Computed values

vacancy-compensated Ca-doped Pca2₁ ZrO2, Ca on 9.38% of cation sites and vacancies on 4.69% of O sites, fully relaxed, single Zr29Ca3O61 SQS by DFT-PBEsol (remark: not checked against measurements; the polar phase is strongly distorted) -> orientationally averaged ε_∞ 5.27
non-crystalline InGaZnO4, O atom (neighbours Ga at 1.89 Å (which has 4 O), Ga at 1.92 Å (4 O), In at 2.20 Å (5 O), Zn at 2.20 Å (5 O); 2.54 Å from the defect) at an O vacancy (charge +2; the missing O was bonded to 3 In and 1 Ga; nearest metals Ga at 2.2 Å, In at 2.2 Å, In at 2.3 Å, In at 2.6 Å and Ga at 3.4 Å) by r2SCAN with a full core hole (remark: such values missed their lab check; a learned potential made the glass) -> O K-edge absorption onset shift relative to the same atom without the defect -0.03 eV, centre-of-gravity shift of the O K-edge absorption spectrum with respect to the same atom in the defect-free cell -0.14 eV
diamond-cubic germanium in Fd-3m, Bi–vacancy pair (BiGe–VGe), N↑ − N↓ equivalent to 2 μB at q = -1 and 1 μB at q = -2 by DD-r2SCAN (remark: the spin is unsure; depends on the cell's size; such values missed their lab check) -> energy released on relaxing charge state -1 from the equilibrium geometry of charge state -2 to its own 0.03 eV, Huang–Rhys factor in charge state -1, starting from the geometry of charge state -2 2.4, effective harmonic phonon energy of the q = -1 potential energy curve in the -1/-2 configuration coordinate diagram 12 meV, energy released on relaxing charge state -2 from the equilibrium geometry of charge state -1 to its own 0.04 eV, Huang–Rhys factor in charge state -2, starting from the geometry of charge state -1 2.7, effective harmonic phonon energy of the q = -2 potential energy curve in the -1/-2 configuration coordinate diagram 14 meV
adsorbate-free Ta (110) facet, C atom (in CO; bonded to O, and to 3 Ta of the surface) of the adsorbed product of the step Ru(dmbd)(CO)3 → Ru(dmbd)(CO)2* + CO* (dmbd = 2,3-dimethylbutadiene), surface coverage 0.81 nm⁻² by PBEsol ΔSCF on r2SCAN+rVV10 geometries (remark: not checked against measurements; the product may have lower forms) -> C 1s core-level shift (CLS), vacuum-referenced by adding the adsorbate-free surface's work function, from the C with bonded neighbors O and Ru in gaseous Ru(dmbd)(CO)3 -3.66 eV
diamond cubic Si in Fd-3m, C on Si's site next to interstitial F, charge 0, spin 1/2, about Cs symmetry, nucleus: Si with 4 Si at 2.33 to 2.39 Å, 2.39 Å from the atom with the most spin, mean of 2 alike by DFT-HSE06 (remark: this charge is never the stable one; probably depends on the cell's size; the isotropic part lacks core polarization) -> ²⁹Si HFC A_xx (principal value of smallest magnitude) -50.3 MHz, ²⁹Si A-tensor principal component of second-largest magnitude -51.6 MHz, silicon-29 hyperfine interaction along the principal axis of strongest coupling -58.6 MHz
the gas-phase reaction NH3 + SiF(OSiH3)3 → HF + Si(NH2)(OSiH3)3, second reactant: a molecular model of a fluoride; surface modeled: silica by PW6B95-D3(BJ)//ωB97X-D3(BJ) (remark: not checked against measurements) -> ΔH_rxn at 298 K 84.6 kJ/mol
gaseous RuF3(OH)⁺, doublet, cation of: trifluoro(hydroxo)ruthenium by ωB97X-D3(BJ) -> highest Hirshfeld atomic spin density on any F atom 0.10, Hirshfeld spin density on the hydroxide ligand 0.02
the gas-phase dissociation Ti(MeCp)Cl3⁻ → TiCl3⁻ + MeCp by ωB97M-V//ωB97X-D3(BJ) (remark: not checked against measurements) -> D(0 K) 3.16 eV
vapor-phase conversion of CuCl and AlI3 into CuI and AlClI2 by exchange of ligands by ωB97X-D3(BJ) -> ΔS_r(T = 298 K, P = 1 bar) 11.3 J/(mol K), zero-point energy correction to the reaction enthalpy 0.8 kJ/mol
two-atom system of uncharged Zn and Xe in free space, lowest-lying state found, central collision (b = 0), energy in the centre-of-mass frame by scalar-relativistic CCSD(T) (remark: not checked against measurements) -> distance of closest approach at 1 eV 2.608 Å, distance of closest approach at 3 eV 2.183 Å, distance of closest approach at 10 eV 1.771 Å, distance of closest approach at 30 eV 1.448 Å, distance of closest approach at 100 eV 1.134 Å, distance of closest approach at 300 eV 0.892 Å
adsorbate-free Ir (111) facet, F atom (in FN; bonded to N) of reacted NF3 (split into FN (on Ir) and 2 × F (on Ir)), surface coverage 0.98 nm⁻² by r2SCAN+rVV10 (remark: other products may be lower) -> fluorine–nitrogen bond length 1.40 Å, Δz above the uppermost heavy atom of the adsorbate-free surface 2.7 Å
elementary step CH3CH2OH* + Cl* → CH3CH2O* + HCl* on Cu(111) by rev-vdW-DF2 (remark: not checked against measurements) -> surface reaction energy ΔE, each adsorbate in its own cell 1.03 eV
Ni2Si in Pnma, free-standing 0.18 nm thick (010) film, 1 atomic layer by PBEsol on rescaled r2SCAN geometries -> largest local magnetic moment on any atom 0.42 μB, minimum atomic magnetic moment m_min (negative when opposite to the largest moment) -0.01 μB, net magnetic moment per 6-atom cell (sum of atomic moments) 0.86 μB
H3O⁺-promoted hydrolysis of the Si–N bond of the Si3N4 model cluster Si(NH2)2F-NHSiH3 in water, 1 further explicit water, etchant at 1 mol/L, associative path by ωB97M-V/SMD//B3LYP-D4 (remark: this method missed its lab check; with so few waters the separated reactants lie too high, so the etchant seems too reactive) -> relative free energy ΔG of the adduct INT3 at 25 °C with the separated reactants as reference -117.5 kJ/mol, ΔG(TS4) vs. separated reactants (Si–N cleavage, 25 °C) -98.2 kJ/mol, Gibbs free energy change from the separated reactants to the product complex at 25 °C -125.8 kJ/mol
single Cs atom on suspended single-layer 1T-PtS2 with one V_S in the top face by r2SCAN+rVV10 (remark: this method missed its lab check) -> adsorption energy at the most stable site, relative to the isolated atom (positive = bound) 3.46 eV, transition-state energy for penetration relative to the free atom 3.18 eV, most favourable site energy per Cs atom relative to bulk Cs -2.69 eV, E_f of the penetration transition state (μ_Cs = bulk Cs) 3.96 eV
reaction OH* → H* + O* on Ni/Si-terminated NiSi(010) (axes b < a < c) by rev-vdW-DF2 -> transition-state O–H bond length for the bond being broken 1.37 Å, ν_imag of the transition state (magnitude, slab frozen) 1322 1/cm, transition-state net Bader charge of the adsorbate -1.25 e, zero-point energy correction to the forward activation energy -0.18 eV
a-In–Ga–Zn–O with cation ratio In:Ga:Zn = 4:2:3, Zn atom (bonded to 4 O; to 5 O without the defect; 1.87 Å from the defect) at an O vacancy (charge 0; the missing O was bonded to 2 In, 1 Ga and 1 Zn; nearest metals In at 1.7 Å, Zn at 1.9 Å, In at 2.5 Å, Ga at 2.6 Å and Zn at 3.5 Å) by LAK on r2SCAN geometries (remark: such values missed their lab check; a learned potential made the glass; it may ionize in a larger cell) -> ⁶⁷Zn quadrupole coupling constant (C_Q) -8.8 MHz
intermetallic Y3Au2 in P4/mbm, after r2SCAN structural relaxation by r2SCAN + Boltzmann transport with a constant mean free path (remark: this method missed its lab check; the bands' parts of the mean Hall coefficient nearly cancel, so unequal scattering could change even its sign) -> apparent carrier concentration from the magnitude of the mean Hall coefficient at 295 K 2.75 ×10²² cm⁻³, Hall mobility at 295 K divided by the mean free path in nm 0.959 cm² V⁻¹ s⁻¹
gaseous WCp(CO)2, name: dicarbonyl(cyclopentadienyl)tungsten by PBE0-D3(BJ)//ωB97X-D3(BJ) (remark: not checked against measurements; a ground state's spin is unsure) -> IE_v 7.25 eV, adiabatic IE 6.92 eV, electron affinity at the fixed neutral geometry 1.45 eV, AEA 1.65 eV, anion VDE 1.81 eV
rhodium monosilicide (RhSi) in Pnma, missing Rh atom (VRh) by RPBE + transition-state theory with r2SCAN vibrations (remark: the same calculation in r2SCAN missed its lab check on diffusion in compounds; a lower path may exist) -> log₁₀ of the defect's own diffusivity parallel to a (cm²/s, not multiplied by defect concentration) at 300 °C -21.7
pristine Ru(0001) against a methylated amorphous SiO2 model of SiOCH bearing 2.8 Si-CH3 and 1.4 OH groups per nm², initial uptake of bis(ethylcyclopentadienyl)ruthenium after the inhibitor benzotriazole (100 Pa; a full layer wherever it stays), at 10 Pa precursor by transition-state theory on r2SCAN+rVV10 (no better than guessing on published processes) (remark: this method missed its lab check on sticking probabilities; first steps on ideal surfaces, not a film's selectivity; one patch of a glass that a learned potential made; the slab may have a lower form; this approach missed its lab check on selectivity; uptake on Ru(0001) may be too high; uptake on SiOCH may be too high) -> log10 of the Ru(0001)/SiOCH uptake rate ratio at 250 °C 18.6, log10 of the Ru(0001)/SiOCH uptake rate ratio at 350 °C 15.6
amorphous In-Ga oxide (In:Ga = 1:5), O atom (neighbours Ga at 1.77 Å (which has 4 O), Ga at 1.80 Å (4 O); 2.2 Å from the defect) at an O vacancy (charge +2; the missing O was bonded to 1 In and 2 Ga; nearest metals Ga at 2.0 Å, In at 2.4 Å, Ga at 2.5 Å, Ga at 3.4 Å and Ga at 3.7 Å) by DFT-r2SCAN (remark: not checked against measurements; a learned potential made the glass; the structure isn't a minimum in HSE06; includes a lasting rearrangement of the glass; without the cell's charged background, about 0.2 eV higher per unit of positive charge; with the core hole its sign may differ) -> initial-state O 1s core-level binding energy shift relative to the O average in the defect-free film -0.71 eV, change in the atom's initial-state O 1s binding energy on introducing the defect -0.92 eV
unimolecular decomposition of CF3CF2CHF2(g) to CHF2CFCF3(g) and F(g), parent molecule: 1,1,1,2,2,3,3-heptafluoropropane by PBE0-D3(BJ)//ωB97X-D3(BJ) (remark: not checked against measurements) -> energy required to break the bond at T = 0 K 4.78 eV
SiO2 film on the Si(001) substrate in model 2, Si atom (bonded to 2 O at 1.61 to 1.63 Å and 2 Si at 2.32 to 2.35 Å; 2.3 Å from the defect's centre; 1.3 Å into the Si from the interface) at a regular Si-Si bond with added H (charge 0; spin moment 1 μB; 1.8 Å into the Si from the interface) in a stack by PBEsol ΔSCF on HSE06 geometries (remark: atoms' shifts narrowly missed their lab check; one small model of the interface; atoms move off their sites; the passivant doesn't stay bonded at the defect; the named bond stays whole, and another breaks; the frozen core made Si's shifts 12% too large in test molecules) -> Si 2p core-level shift in the initial-state approximation, relative to the average for atoms inside the silicon in the absence of the defect 0.73 eV, core-hole relaxation contribution to the Si 2p photoelectron binding-energy shift, with zero at the mean line inside the defect-free silicon 0.64 eV